* spinel MgAl₂S₄: r2SCAN net magnetic moment μ 0.00 μB per atom
* BaPt₃P₄ in P6/mmm: r2SCAN net magnetic moment μ 0.00 μB per atom